First-principles data

With HSE06-D3(BJ)//r²SCAN+rVV10, we obtain for the reaction AlCl3* + en(g) → AlCl3(en)* (en = ethylenediamine) at a top Al atom (originally bonded to 3 O) on clean α-Al2O3(0001) (periodic surface cell, 1.37 nm² in area) (remark: not checked against measurements; a state may be metastable) a reaction energy ΔE for taking up the ligand of -0.04 eV. Calculations on an O atom (bonded to 1 Ga and 2 Zn; to 1 Ga and 3 Zn without the defect; 2.98 Å from the defect) at an O vacancy (charge +2; the missing O was bonded to 1 Ga and 2 Zn; nearest metals Ga at 2.3 Å, Zn at 2.4 Å, Zn at 2.9 Å, Ga at 2.9 Å and Ga at 3.1 Å) in a-Ga-Zn-O (cation ratio Ga:Zn = 1:1) with r²SCAN (remark: not checked against measurements; a learned potential made the glass; without the cell's charged background, about 0.2 eV higher per unit of positive charge; with the core hole its sign may differ) yield a ΔEB(O 1s, initial state) with respect to the pristine-film O average of -0.22 eV and a defect-induced initial-state shift in the O 1s binding energy of the same atom of -0.14 eV. With rev-vdW-DF2 + harmonic transition-state theory, we obtain for outward diffusion of O at the Ni/Si-terminated NiSi(010) surface (axes b < a < c, 1.7 O atoms/nm², from its most stable site 2.15 to 4.3 Å deep to that up to 2.15 Å deep) (remark: not checked against measurements; metastable, as a structure with a displaced host atom lies lower; rough, as the saddle is mainly a motion of other atoms; the saddle leads to a state with a displaced host atom) a log₁₀[k(200 °C)/s⁻¹] of 10.5, a log₁₀[k(300 °C)/s⁻¹] of 11.0 and a log₁₀[k(400 °C)/s⁻¹] of 11.2. Calculations on an N atom (bonded to 2 C and Al) of intact adsorbed Al(NMe2)3 on a-HfO2 (6.7 OH/nm²) (areal coverage of 0.84 per square nanometer) with r²SCAN ΔSCF on r²SCAN+rVV10 geometries (remark: not checked against measurements; one small patch, and a learned potential made the glass; at best metastable, as a reacted form is lower) yield a N 1s core-level shift (CLS) with respect to nitrogen bonded to 2 C and one Al in the free tris(dimethylamido)aluminium molecule of -1.02 eV, an initial-state part of the N 1s shift (relative to N bonded to 2 C and Al in gaseous Al(NMe2)3) of -0.33 eV and a final-state (screening) part of the N 1s shift (relative to N bonded to 2 C and Al in gaseous Al(NMe2)3) of -0.69 eV. With r²SCAN, we obtain for a Ga atom (bonded to 4 O; 2.50 Å from the defect) at an O vacancy with one H 2.7 Å away (charge -1; as H on metal; the missing O was bonded to 1 In, 1 Ga and 1 Zn; the metals nearest to the vacant site are Zn at 1.8 Å, In at 1.8 Å, In at 2.8 Å, In at 2.9 Å and Ga at 3.1 Å) in amorphous In-Ga-Zn oxide (In:Ga:Zn = 4:2:3) (remark: such values missed their lab check; a learned potential made the glass; metals trap two of the electrons, and in HSE06 such forms are almost never as stable as charge +1; the sign means little, as η is near 1) a quadrupole interaction constant C_Q of the ⁷¹Ga nucleus of 14.8 MHz and a quadrupolar asymmetry parameter ηQ of 0.91. With G0W0@ωB97X-D3(BJ)//ωB97X-D3(BJ), we obtain for gaseous BEtCl (name: chloro(ethyl)boron) (remark: not checked against measurements) an ionization energy of occupied level 13, counted from the highest, degenerate levels grouped of 16.8 eV, an ionization energy of occupied level 14, counted from the highest, degenerate levels grouped of 21.0 eV, an ionization energy of occupied level 15, counted from the highest, degenerate levels grouped of 24.5 eV and an ionization energy of occupied level 16, counted from the highest, degenerate levels grouped of 26.0 eV. With GGA-PBEsol, we obtain for the band of the antisymmetric C-H stretch of CH3 bonded to C (6 modes per cell) at the reacting site before the step O-H* + O-SiH2(NHtBu)* → (O)2SiH2* + tBuNH2 (earlier: SiH2(NHtBu)2 binds at O-H and loses NHtBu as tBuNH2) on amorphous InGaZnO4 with a surface OH density of 6.9 nm⁻² (computational cell 1.2 nm² in area) (remark: not checked against measurements; one small patch, and a learned potential made the glass) an infrared intensity per cell for polarization perpendicular to the surface of 30 km/mol. With r²SCAN, we obtain for Al/Nb co-substituted Pca2₁ HfO2 (Al on 6.25% of cation sites, Nb on 6.25% of cation sites) (on a (001) polar-phase template at -2% epitaxial strain, in its own energetically favored orientation, one Hf28Al2Nb2O64 quasirandom configuration) (remark: not checked against measurements) a smallest pseudocubic lattice constant of 4.891 Å, a second-longest pseudocubic lattice parameter of 5.152 Å and a maximum pseudocubic lattice parameter of 5.270 Å. Calculations on a Ga atom (neighbours O at 1.82, 1.86 and 1.87 Å; nearest metal Ga at 3.13 Å; 1.76 Å from the defect) with the most spin in its sphere at an O vacancy with one H 2.3 Å away (charge 0; as H on metal; the missing O was bonded to 3 Ga; the metals nearest to the vacant site are Ga at 1.8 Å, Ga at 2.0 Å, Ga at 2.2 Å, Ga at 3.1 Å and Zn at 3.4 Å) in a-Ga-Zn-O (cation ratio Ga:Zn = 5:1) with HSE06 on r²SCAN geometries (remark: a learned potential made the glass; this form is never the stable one in HSE06) yield an integrated s spin density within the atom's PAW sphere of 0.104 electrons, an on-site p spin magnetisation within the PAW radius of 0.122 electrons and a d-projected spin population within the atomic PAW sphere of 0.008 electrons. Calculations on the reaction In-O + H2S → In-SH + H-O of one molecule with one In-O bond in a-In2O3 (attack at the In of one InO5 unit, on a typical 2.1 Å bond whose leaving O is shared by 4 In at 99°, 106° and 126° to it) with transition-state theory on r²SCAN+rVV10 (remark: not checked against measurements; a learned potential made the glass; other bonds change too; the search is unsure in glasses with a metal; no tunnelling or back reaction) yield a common logarithm of the rate constant in s⁻¹ at T = 400 °C, given a molecule neighboring the bond of 12.1 and a common logarithm of the rate constant in s⁻¹ at T = 900 °C, given a molecule neighboring the bond of 12.6. With r²SCAN, we obtain for a Zn atom (bonded to 4 O; 2.66 Å from the defect) at an O vacancy holding two H (charge 0; as two H on metals; the missing O was bonded to 4 In; nearest metals In at 2.2 Å, In at 2.3 Å, In at 2.4 Å, In at 2.8 Å and Zn at 3.0 Å) in amorphous In-Ga-Zn oxide (In:Ga:Zn = 2:1:3) (remark: not checked against measurements; a learned potential made the glass; with the core hole its sign may differ) a ΔEB(Zn 1s, initial state) with respect to the pristine-film Zn average of -0.06 eV and a defect-induced initial-state shift in the Zn 1s binding energy of the same atom of -0.06 eV. With HSE, we obtain for Mg on Hf's site next to a vacancy of O in HfZrO4 in Pc (polar orthorhombic phase, Hf and Zr in alternate (001) planes, charge -1, spin 1/2, on the O site with 2 Hf and 1 Zr at a mean 2.11 Å, about C1 symmetry, nucleus: Zr with 6 O at 2.02 to 2.23 Å, with the most spin) (remark: the isotropic part is numerically unsure by about 3 MHz; the isotropic part lacks core polarization) an isotropic ⁹¹Zr HFCC of -93.0 MHz. With rev-vdW-DF2, we obtain for ZrCpCl3 adsorbed on Si-terminated ZrSi2(021) (axes c < a < b) (remark: this method missed its lab check on binding energies) a harmonic free energy of adsorption at 10 Pa and 200 °C of -0.11 eV, a harmonic free energy of adsorption at 10 Pa and 300 °C of 0.18 eV and a harmonic free energy of adsorption at 10 Pa and 400 °C of 0.46 eV. Calculations on Sn on C's site next to interstitial C in C in Fd-3m (charge -2, Cs symmetry, local vibrational mode: the 6th highest of 6 found about its light atoms, mostly of atoms other than the defect's C) with r²SCAN (remark: the defect has a further local mode, which wasn't calculated) yield a fractional contribution to the mode kinetic energy from one C neighbor 1.38 Å from the defect's C of 0.17, a mode kinetic energy fraction on the top contributor of 6 nearby C atoms of 0.16, a modal KE fraction (nearby C, 2nd highest value of 6) of 0.14, a fractional contribution to the mode kinetic energy from one C neighbor 1.32 Å from the defect's C of 0.10, a fractional contribution to the mode kinetic energy from one C neighbor 1.37 Å from the defect's C of 0.08 and a normalised kinetic energy distribution (KED) weight of the C atom contributing 3rd most to the mode out of 6 nearby of 0.04. Calculations on an O atom (bonded to 1 In and 2 Ga; 2.76 Å from the defect) at an O vacancy (charge +2; the missing O was bonded to 1 In and 2 Ga; nearest metals Ga at 2.1 Å, Ga at 2.4 Å, In at 2.5 Å, Ga at 3.6 Å and Ga at 3.6 Å) in a-In-Ga-O (cation ratio In:Ga = 1:5) with r²SCAN (remark: not checked against measurements; a learned potential made the glass; includes a lasting rearrangement of the glass; without the cell's charged background, about 0.2 eV higher per unit of positive charge; with the core hole its sign may differ) yield a ΔEB(O 1s, initial state) with respect to the pristine-film O average of 0.24 eV and a defect-induced initial-state shift in the O 1s binding energy of the same atom of 0.01 eV. With PBEsol (partly with r²SCAN force constants) + T-matrix and Boltzmann transport, we obtain for Mn at the Zn position in ZnO (defect conc. 1E20/cm³, zero charge, 5 unpaired e⁻) (remark: the same calculation in r2SCAN missed its lab check; leaves out scattering by the defect's spin or reorientation) a mean phonon-defect scattering rate τ⁻¹ at 1.5 THz from the force-constant perturbation VK alone of 0.92 ns⁻¹, a mean phonon-defect scattering rate τ⁻¹ at 2 THz from the force-constant perturbation VK alone of 4.7 ns⁻¹, a mean phonon-defect scattering rate τ⁻¹ at 3 THz from the force-constant perturbation VK alone of 24 ns⁻¹ and a mean phonon-defect scattering rate τ⁻¹ at 4 THz from the force-constant perturbation VK alone of 19 ns⁻¹. With HSE, we obtain for a near-interface Ge dangling bond backed by three Ge, GeO2 on Ge(001) (1.5 Å into the Ge from interface 2, total charge -1, reaction: Ge-H → H in one of that atom's back bonds) (remark: one path at one site in one model; not checked against measurements) a reverse reaction barrier of 0.34 eV. With HSE, we obtain for Zn on Hf's site near the interface of amorphous HfO2 on amorphous InGaZnO4 (0.5 Å into the amorphous HfO2 from interface 2, at a site bonded to 8 O) (remark: one site in one model) a spin-only total magnetic moment of the supercell, charge state +2 of 0.00 μB, a Zn–O bond length, the shortest bond of the Zn atom, in charge state +2 of 1.955 Å and an intrinsic atomic orbital (IAO) partial charge of Zn in charge state +2 of 1.52 e. Calculations on a Zn atom (bonded to 4 O; 3.72 Å from the defect) at interstitial H (charge -1; as H on metal; nearest metals In at 1.7 Å, Zn at 1.8 Å, In at 2.1 Å, In at 3.3 Å and In at 3.4 Å) in amorphous In-Zn oxide (In:Zn = 2:1) with r²SCAN (remark: not checked against measurements; a learned potential made the glass; usually not the lowest form at this charge; without the cell's charged background, about 0.2 eV higher per unit of positive charge; with the core hole its sign may differ) yield a ΔEB(Zn 1s, initial state) with respect to the pristine-film Zn average of 0.32 eV and a defect-induced initial-state shift in the Zn 1s binding energy of the same atom of -0.20 eV. Calculations on a C self-interstitial paired with vanadium at the Si position in 4H-SiC (4H polytype, charge +3, Cs symmetry, local vibrational mode: the 4th highest of 4, mostly of atoms other than the defect's C, in a phonon gap) with r²SCAN (remark: its lab check passed, but had no case like this) yield a harm. freq. of 643 cm^-1. Calculations on gaseous LuI3 (name: lutetium triiodide) with G0W0@ωB97X-D3(BJ)//ωB97X-D3(BJ) (remark: not checked against measurements) yield an ionization energy of occupied level 1, counted from the highest, degenerate levels grouped of 9.7 eV, an ionization energy of occupied level 2, counted from the highest, degenerate levels grouped of 10.3 eV, an ionization energy of occupied level 3, counted from the highest, degenerate levels grouped of 10.8 eV, an ionization energy of occupied level 4, counted from the highest, degenerate levels grouped of 11.8 eV, an ionization energy of occupied level 5, counted from the highest, degenerate levels grouped of 17.5 eV and an ionization energy of occupied level 6, counted from the highest, degenerate levels grouped of 20.8 eV. With HSE06 ΔSCF on r²SCAN geometries, we obtain for a Li–C defect pair (Li_i–C_O) in monoclinic Ga2O3 (charge -1, on the O site with 4 Ga at 1.87 to 2.07 Å, atom: Ga with 5 O at 1.92 to 2.20 Å, 1 C at 1.97 Å and 1 Li at 2.25 Å, 2.0 Å from the defect) (remark: such values missed their lab check, which had only other elements) a Ga 2p binding energy shift with respect to the corresponding site in the pristine bulk of -0.97 eV and a Ga 2p core-level shift with respect to the site-averaged pristine bulk value of -1.01 eV. With r²SCAN+rVV10//rev-vdW-DF2, we obtain for adsorbed CH2OH on Mo(110) with preadsorbed CH2CHCHCH2 at 1.8 per nm² (slab area 1.12 × 10⁻¹⁴ cm² per cell) (remark: the same calculation in rev-vdW-DF2 missed its lab check on clean surfaces; the layer has a lower arrangement that the search missed) a reaction energy to form it from the gases CH4, H2O and H2 of 0.53 eV and a change in E_ads with respect to the pristine surface (positive = less strongly bound) of 0.07 eV. With PBEsol on r²SCAN geometries, we obtain for La on Mo's site (1.6 Å into the amorphous SiO2 from the electrode's outer plane; nearest its centre are La at 0.0 Å, O at 2.2 Å and O at 2.5 Å) in a stack of Mo(110)/a-SiO2/Mo(110) (+1.8 O/nm²) (remark: atoms' shifts narrowly missed their lab check; one small model of the interface; the stack has a lower, rebuilt form; includes a wider rearrangement of the stack; atoms move off their sites) an initial-state O 1s XPS shift produced by the defect at a single atomic site 2.2 Å from its center of -0.36 eV, an initial-state O 1s XPS shift produced by the defect at a single atomic site 2.5 Å from its center of -0.01 eV, an initial-state O 1s XPS shift produced by the defect at a single atomic site 2.8 Å from its center of 0.77 eV, a change in O 1s binding energy on introducing the defect (initial-state model, single atom, lower in value of 2 kinds of site 2.9 Å from the defect centre) of 0.65 eV, an initial-state O 1s BE shift due to the defect for the atom with the higher of 2 distinct values 2.9 Å from its center of 0.93 eV and an initial-state Mo 3d XPS shift produced by the defect at a single atomic site 3.0 Å from its center of -0.29 eV.